DFT results

HISS gives C12H16Cl4N2O6Pt (space group P-1, triclinic) (at 4 GPa) an electron effective mass of 1.49 m_0.

r2SCAN+D3(BJ) gives carbon dioxide (space group P4_2/mnm, tetragonal) an electron effective mass of 0.71 m_0.

r2SCAN+rVV10 gives MnSeSN3Cl2 (space group P-1, triclinic) (remark: doubtful) an electron effective mass of 2.63 m_0.

r2SCAN gives RbAlS2 (space group Ama2, orthorhombic) an electron effective mass of 0.39 m_0.

SCAN+rVV10 gives C3H12BN (space group R3m) an electron effective mass of 1.55 m_0.

PBEsol+U predicts that HfGeO4 (space group I41/amd) has an electron effective mass of 0.44 m_0.

PBEsol predicts that orthorhombic BaSi2 (space group Pnma) has an electron effective mass of 0.33 m_0.

PBEsol predicts that α-B (space group R-3m) (-0.8% uniaxial strain along [11-20]) (remark: doubtful: two programs disagree under PBEsol) has an electron effective mass of 1.31 m_0. When unstrained B (β-rhombohedral, R-3m) is measured, the electron mass is 4.5 m_e.

HISS predicts that SrSi4O9 (space group C2, monoclinic) has an electron effective mass of 0.66 m_0.

r2SCAN+D3(BJ) predicts that C4H8N3O4P (space group P1, triclinic) (at 3 GPa) (remark: doubtful) has an electron effective mass of 2.13 m_0.

MVS gives InAl2P2As (space group P3m1, trigonal) (using the GaAl2P2As cell parameters) an electron effective mass of 0.38 m_0.

r2SCAN+D3(BJ) predicts that C6H11AuCl2S3 (space group P2_12_12_1, orthorhombic) (remark: doubtful: the cell isn't fully relaxed) has an electron effective mass of 2.26 m_0.

LDA gives C6HCl2N3O6 (space group C2, monoclinic) (at 1.5 GPa) (remark: doubtful) an electron effective mass of 5.07 m_0.

r2SCAN gives Li2BaGeSTeSe2 (space group Cm) an electron effective mass of 0.40 m_0.

optB88-vdW gives KInMo2O8 (space group P-3m1) an electron effective mass of 2.98 m_0.

r2SCAN predicts that ordered In0.5Ga0.5BN2 (space group P3m1, trigonal) has an electron effective mass of 0.35 m_0.